Calculated properties

[r2SCAN] InGaZnO4 (amorphous), O atom (bonded to 2 Ga and 1 Zn; 3.04 Å from the defect) at interstitial H (charge -1; as H on metal; nearest metals Zn at 1.7 Å, Zn at 1.7 Å, In at 2.6 Å, Ga at 3.3 Å and Zn at 3.3 Å) (remark: such values missed their lab check; a learned potential made the glass; usually not the lowest form at this charge): nuclear quadrupole coupling constant C_Q of ¹⁷O = 5.41 MHz, quadrupolar asymmetry parameter ηQ = 0.28
[transition-state theory on r²SCAN-D4//PBE0-D3(BJ)] gas-phase reaction InMe2(iPr) → InHMe2 + propene (remark: not checked against measurements): log10 k_uni (s⁻¹) in the high-pressure limit at 200 °C = -2.7, log10 k_uni (s⁻¹) in the high-pressure limit at 300 °C = 0.0, log10 k_uni (s⁻¹) in the high-pressure limit at 400 °C = 1.9
[harmonic transition-state theory on RPBE//rev-vdW-DF2] Ru(PF3)5* fragmentation step giving Ru(PF3)4* + PF3* on an Ru(0001) slab (remark: the saddle is mainly another motion than the bond's breaking; the reactant is unbound in this method, so this means little): log10 kf(200 °C) in s⁻¹ = -6.1, log10 kf(300 °C) in s⁻¹ = -3.1, log10 kf(400 °C) in s⁻¹ = -1.0
[HISS] Si vacancy near the Si3N4/Si(001) interface, 9.3 Å into the Si from interface 2, at a site bonded to 4 Si (remark: one site in one model; shallow levels aren't counted; a nearby site is lower; a lower state of another sort isn't counted; the defect moves or rebonds away from this site): equilibrium charge state at EF = E_VBM of Si = 2 e, stable charge state at the Si CBM = -2 e
[transition-state theory on HSE06-D3(BJ)//r²SCAN+rVV10] clean GaSb (110), reaction Si (adatom) + Ga (top layer) → Si (top layer) + Ga (adatom) (an adatom's exchange into the top layer), 1.58 nm² cell (remark: not checked against measurements): log10 k_int (k_int in s⁻¹, from an intermediate) at 400 °C = 4.9, log10 k_int (k_int in s⁻¹, from an intermediate) at 550 °C = 6.3, log10 k_int (k_int in s⁻¹, from an intermediate) at 700 °C = 7.3
[r2SCAN] amorphous mixed oxide of indium, gallium and zinc in the atomic proportions 5:1:6, O atom (bonded to 1 In, 1 Ga and 1 Zn at 1.84 to 2.14 Å), defect-free, quenched sample 4 (remark: such values missed their lab check; a learned potential made the glass): nuclear quadrupole coupling constant C_Q of ¹⁷O = -4.79 MHz, quadrupolar asymmetry parameter ηQ = 0.87
[transition-state theory on r²SCAN+rVV10] pristine α-Al2O3(0001), etch step SF4(g) → F (on 1 Al) + SF3 (near the surface, with no covalent bond to it), where the SF3 is held as a cation (SF4 breaking its S-F bond), 1.37 nm² cell (remark: not checked against measurements): log10 of the first-order rate constant (s⁻¹) for crossing the barrier from the path's starting structure at 25 °C = 10.8, log10 of the first-order rate constant (s⁻¹) for crossing the barrier from the path's starting structure at 250 °C = 11.8, log10 of the first-order rate constant (s⁻¹) for crossing the barrier from the path's starting structure at 600 °C = 12.3
[RPBE] single Ir atom adsorbed on Co(0001) at a biaxial strain of −1.5%: closest Co separation at the diffusion saddle point (lowest-barrier hop) = 2.32 Å, elevation above the unadsorbed surface's outermost atom at the activated state of the easiest hop = 1.85 Å, Bader charge at the saddle point of the lowest-barrier hop = -0.45 e, abs(μ_spin) on the adatom (Hirshfeld, easiest-hop saddle) = 1.44 μB
[TASK on r²SCAN geometries] germanium (space group Fd-3m) with a substitutional lead concentration of 1.4×10²¹ atoms/cm³ (3.12 at.%), periodic array of neutral dopants, at the undoped r2SCAN lattice, no spin-orbit coupling, conduction band edge taken at L (remark: not checked against measurements): doped-to-undoped conduction band velocity ratio at the filling level for one electron per dopant, corrected for supercell band folding = 1.01, spectral weight retained by the unfolded CB at the energy that one electron per dopant would fill it to = 95 %, Pb character of the conduction band at the Fermi level corresponding to one electron per dopant = 3.4 %, contribution of the replaced host atom to the conduction band before doping, at the Fermi level for one electron per dopant = 3.1 %
[LDA on PBEsol geometries] TaC (tantalum(IV) carbide) (Fm-3m), random distribution of H on the C sublattice, 2.9 per 100 lattice sites, or 6% of the C sites: density of states at the Fermi level = 0.31 states/(eV atom)
[r²SCAN+rVV10] titanium cluster (n = 3) on a bare MgO(100) substrate, unreacted with the surface (remark: this method missed its lab check): energy of the heaped or upright form less the flat-lying form = 1.34 eV
[rev-vdW-DF2] PH3(ads) → PH2(ads) + H(ads) on Si-terminated CoSi2(111) (remark: not checked against measurements): energy change of the surface reaction, each species adsorbed on its own = -0.15 eV
[ωB97M-V//ωB97X-D3(BJ)] gas-phase reaction Si(CH3)3(OCH3) + Si(OH)3(Si(OH)3) → Si(CH3)3(Si(OH)3) + Si(OH)3(OCH3), second reactant: a molecular model of an oxygen vacancy, which is an Si-Si bond; surface modeled: silica (remark: not checked against measurements): activation enthalpy at 298 K relative to the separated reactants on the singlet surface = 121.7 kJ/mol
[RPBE//rev-vdW-DF2] reaction HCl* → Cl* + H* on Si-terminated ZrSi2(021) (axes c < a < b) (remark: not checked against measurements): energy change of the surface reaction, each species adsorbed on its own = -1.85 eV
[r2SCAN] bare Si(100) p(2x2) slab with tilted dimers, one impact of a neutral 25 eV He atom, incident along the normal, on a line that passes 1.79 Å from Si at the top and 0.84 Å from Si 1.4 Å below the top, slab at 0 K (remark: not checked against measurements; a longer run might end differently; one trajectory, not a mean): lasting energy change (of the relaxed slab holding the He and whatever left it, at rest, over the untouched slab and the free projectile) = 2.35 eV
[ωB97M-V//ωB97X-D3(BJ)] the gas-phase dissociation AlCl3(PH3)⁺ (in loosely held pieces) → AlCl3 + PH3⁺ (remark: not checked against measurements; DFT may falsely share the charge between the ion's pieces): energy of dissociation at 0 K = 0.66 eV
[r²SCAN-D4/SMD//B3LYP-D4 with no outer waters] aqueous conversion of [Hf(HO2)2(O2)(OH)2]²⁻ (distorted pentagonal bipyramidal, singlet, ligand bound by 4 O and 1 OH, protonated at O and coordinated O) to [Hf(HO2)(O2)2(OH)]²⁻ (pentagonal bipyramidal, singlet, ligand bound by 5 O and 1 OH, protonated at coordinated O), balanced by liquid water; ligand, in any protonation state: peroxide (remark: not checked against measurements): standard Gibbs energy change (ΔG°, 25 °C) = -1.5 kJ/mol
[rev-vdW-DF2//r²SCAN+rVV10] Cu2O(100) surface bearing 5.6 bridging OH groups per nm², representing the native oxide of copper, reaction O-H* + Ru(EtCp)(NC4H4) → O-Ru(NC4H4)* + EtCpH (Ru(EtCp)(NC4H4) = (ethylcyclopentadienyl)(pyrrolyl)ruthenium), 1.43 nm² cell (remark: not checked against measurements): ΔE_rxn (separated reactants → adsorbed products) = 0.59 eV, reaction energy from the separated reactants to the separated products = 1.21 eV, reaction energy for desorption of the gaseous product = 0.62 eV
[r²SCAN+rVV10//rev-vdW-DF2] AlClF2 adsorbate on RuAl(100), Al-terminated (remark: the same calculation in rev-vdW-DF2 missed its lab check on binding energies): harmonic Gibbs free energy of adsorption at 10 Pa and 200 °C = -1.71 eV, harmonic Gibbs free energy of adsorption at 10 Pa and 300 °C = -1.44 eV, harmonic Gibbs free energy of adsorption at 10 Pa and 400 °C = -1.17 eV
[detailed balance with unit sticking on optB88-vdW//rev-vdW-DF2] Ti(C6H6)2 adsorbed on Al-terminated γ-TiAl(110) (remark: the same calculation in rev-vdW-DF2 missed its lab check on binding energies): base-10 logarithm of the desorption rate constant in s⁻¹ at 200 °C = 8.5, base-10 logarithm of the desorption rate constant in s⁻¹ at 300 °C = 9.8, base-10 logarithm of the desorption rate constant in s⁻¹ at 400 °C = 10.8
[PBEsol (partly with r²SCAN force constants) + T-matrix and Boltzmann transport] cubic diamond (carbon), substitutional fluorine atom, charge -1, 2 unpaired electrons, no free-carrier scattering, 1e20 defects/cm³ (remark: the same calculation in r2SCAN missed its lab check on dopants that give free carriers; leaves out scattering by the defect's spin or reorientation; from a small supercell, whose images affect the defect strongly): average inverse relaxation time for phonon-defect scattering at 4 THz (force-constant change ΔK only) = 0.60 ns⁻¹, average inverse relaxation time for phonon-defect scattering at 6 THz (force-constant change ΔK only) = 4.1 ns⁻¹, average inverse relaxation time for phonon-defect scattering at 8 THz (force-constant change ΔK only) = 54 ns⁻¹, average inverse relaxation time for phonon-defect scattering at 12 THz (force-constant change ΔK only) = 130 ns⁻¹, average inverse relaxation time for phonon-defect scattering at 16 THz (force-constant change ΔK only) = 140 ns⁻¹, average inverse relaxation time for phonon-defect scattering at 24 THz (force-constant change ΔK only) = 120 ns⁻¹
[PBEsol] KTaO3 crystallized in a perovskite lattice, (001) film at -3% biaxial strain, space group P4mm, pseudocubic axes a ≤ b, single domain at 0 K and fixed strain (remark: the same calculation in r2SCAN+rVV10 missed its lab check; functionals give different space groups; the soft mode is very sensitive to the pseudopotentials): average static dielectric constant = 29.7, out-of-plane static dielectric constant = 15.9, a-axis static dielectric constant = 36.6, b-axis static dielectric constant = 36.6, static permittivity εc = 15.9
[rev-vdW-DF2] atomic O on CO-precovered Rh(111) (5.7 CO/nm²), 1.57 nm² cell (remark: this method missed its lab check on clean surfaces; the clean surface's cell may differ in width): change in adsorption energy relative to the clean surface (positive = weaker binding) = 0.21 eV
[RPBE on r²SCAN+rVV10 geometries] shorted metal-ferroelectric-metal structure of Pca2_1 Hf0.5Zr0.5O2(001) with Ti-terminated TiN(111) as top and bottom electrodes, 8 cation planes thick, ordered alloy, at -1% biaxial strain, rock-salt TiN strained to fit the film, abrupt single-domain model, polarization counted from cubic fluorite (remark: the same calculation in HSE06 missed its lab check): electron injection barrier at the electrode from which the polarization points away = 0.91 eV, n-type Schottky barrier with polarisation pointing towards the interface = 0.82 eV, hole barrier height for polarization directed away from the interface = 3.28 eV, Schottky barrier for holes ΦBp (P toward the contact) = 3.37 eV